Compound	Symmetry	Functional	Density of states within about 0.2 eV of the Fermi energy [states/eV per atom]
NbSi$_2$C$_3$	Imm2	r2SCAN+SOC	0.387